According to DFT (r2SCAN), LaPd9Y2 in R-3m has a nearest neighbours (Pd–Pd) of 2.65 Å, a nearest neighbours (Y–Pd) of 3.04 Å and a nearest neighbours (La–Pd) of 3.10 Å.